Nb$_{14}$WPt (space group No. 65), neutral interstitial carbon atom (C$_{\mathrm{i}}$), 32-atom cell, μ$_i$ = μ$_i$(pure element) | r2SCAN | defect formation enthalpy ΔH$_f$: -0.6 eV
WTl₂Br₆ (space group I4/m, tetragonal) | r2SCAN | electronic DOS in a window of about ±0.2 eV centered on the Fermi energy: 1.191 states/eV per atom
Pt$_8$Ge(100) slab (space group No. 139), 16.5 Å thick film | r2SCAN | average nearest-neighbor distance ⟨d$_{NN}$⟩: 2.654 Å | film thickness (nucleus to nucleus): 15.71 Å | shortest interatomic distance: 2.457 Å
HfIrGe (space group No. 186), neutral hafnium vacancy defect (v$_{\mathrm{Hf}}$), 36-atom cell, μ$_i$ = μ$_i$(pure element) | r2SCAN | defect formation enthalpy ΔH$_f$: 3.4 eV
iridium(IV) oxide (space group No. 205) | BEEF-vdW | electronic DOS in a window of about ±0.4 eV centered on the Fermi energy: 0.631 states/eV per atom
Sn$_6$CGe$_5$ (space group No. 1), bismuth on the tin site (Bi$_{\mathrm{Sn}}$) (site 6 of 6), 1 out of 12 | PBEsol | unit-cell edge length a: 4.258 Å | unit cell dimension b: 7.296 Å | c-axis length: 11.13 Å | ⟨d⟩ from the doped site to its 2 NNs: 2.670 Å | volume change per atom: 1.230 %
Bi$_2$AsTe(10-10) slab (space group No. 166), 7.8 Å thick film | r2SCAN | computed band gap: 0.0 eV
Ti$_6$Ni$_7$Al$_{16}$ (space group No. 225) | r²SCAN+rVV10 | electronic DOS in a window of about ±0.4 eV centered on the Fermi energy: 0.383 states/eV per atom
LiC12 (space group P6/mmm), sheet, 1 layer | LDA | computed band gap: 0.0 eV [measured: bulk LiC12 (P6/mmm): band gap = 0 eV (a metal, no gap)]
Nb$_2$Se (space group No. 129), sheet, 1-layer slab | LDA | work function Φ: 4.2 eV
Rb2Ni3S4 (space group Fmmm), neutral S-on-Ni antisite (site 2 of 2), 36-atom cell, from the pure elements | PBEsol | defect formation enthalpy ΔH$_f$: 2.0 eV
Ba3In5 (space group P63/mmc) | HISS | electronic DOS in a window of about ±0.4 eV centered on the Fermi energy: 0.401 states/eV per atom
AsS$_2$ (space group No. 5), sheet, 1-layer slab | HISS | computed band gap: 3.6 eV
Mg$_2$Zn$_3$S$_5$(100) slab (space group No. 44), 7.7 Å thick film | HSE06 | computed band gap: 3.9 eV
PtPd4Cu3 (space group Pmma) | HSEsol | electronic DOS in a window of about ±0.4 eV centered on the Fermi energy: 0.459 states/eV per atom
Ti$_3$Cu$_4$Si$_4$ (space group No. 71) | PET-OMAD-S (machine-learned potential) | polycrystalline shear modulus in the Voigt-Reuss-Hill approximation: 71.75 GPa | Hill-averaged Young's modulus: 185.0 GPa | highest zone-center phonon frequency of the computed cell: 424.4 cm-1 | Poisson's ratio (Voigt–Reuss–Hill average): 0.289 | polycrystalline longitudinal sound velocity: 6.475 km s⁻¹ | aggregate shear-wave velocity V$_S$: 3.527 km s⁻¹
YbAl$_2$Ge$_2$ (space group No. 164), neutral ytterbium vacancy defect (v$_{\mathrm{Yb}}$), 30-atom simulation cell | r2SCAN (remark: doubtful) | electronic DOS in a window of about ±0.4 eV centered on the Fermi energy: 2.321 states/eV per atom
cobalt metal(10-11) slab (space group No. 191), 9.8 Å thick film | HSE06 | magnetic moment: 2.0 μ_B/atom
LaAgSeTe (space group No. 14), iodine on the tellurium site (I$_{\mathrm{Te}}$), 1 out of 8 | PET-MAD-S 1.6 (machine-learned potential) | energy of substitution: -0.1 eV
MnFe$_4$Al$_3$(110) slab (space group No. 123), 7.9 Å thick film | PBEsol | work function Φ: 4.7 eV
NbMoS$_2$Se$_2$ (space group No. 6), neutral sulfur vacancy defect (v$_{\mathrm{S}}$) (site 1 of 4), 24-atom cell, μ$_i$ = μ$_i$(pure element) | PET-MAD-S 1.6 (machine-learned potential) (remark: doubtful: it includes the strain energy of another functional's geometry) | defect formation enthalpy ΔH$_f$: 3.4 eV
YSi$_3$ (space group No. 139), bismuth on the yttrium site (Bi$_{\mathrm{Y}}$) (12-fold site), 1 out of 8 | MACE-MPA-0 (machine-learned potential) | energy of substitution: 4.3 eV
Y3Sb2Te (space group P-3m1), (10-10) surface, 11.2 Å film | HSE06 | work function Φ: 4.0 eV
kieserite-type H$_2$MnSeO$_5$, bismuth on the manganese site (Bi$_{\mathrm{Mn}}$), 1 out of 4 | N12 (remark: not the ground state) | computed E$_{LUMO}$ − E$_{HOMO}$: 0.021 eV
LaY$_5$As$_3$P$_3$ (space group No. 8) | AM05 (remark: doubtful: it includes the strain energy of another functional's geometry) | LaY$_5$As$_6$–LaY$_5$P$_6$ mixing energy (C2/m endmembers as reference): 4.643 meV per atom
CaMgAl (space group P-62m), Cd substituting for Al (next to 6 Ca and 3 Mg), 1 in 9 | r2SCAN | ⟨d⟩ from the doped site to its 9 NNs: 3.193 Å | volume change per atom: 1.172 %
SrPb2F6 (space group Immm), (001) surface, 12.4 Å film | r²SCAN+rVV10 | specific surface energy: 0.4 J/m²
elemental ruthenium, substitutional zirconium dopant (Zr$_{\mathrm{Ru}}$), 1 out of 36 | r2SCAN | electronic DOS in a window of about ±0.4 eV centered on the Fermi energy: 0.809 states/eV per atom
Mo$_4$As$_5$P (space group No. 8) | PBEsol | ΔH$_f$: -0.4 eV per atom
TiAl7 (space group C2/m) | PBEsol | electronic DOS in a window of about ±0.4 eV centered on the Fermi energy: 0.506 states/eV per atom
La$_3$Au$_3$As$_2$PH$_3$ (space group No. 146) | PBEsol+D3(BJ) | average volume per atom: 17 Å^3/atom
Cd$_4$Hg$_2$Se$_5$Te (space group No. 8) | PBEsol | computed band gap: 0.0 eV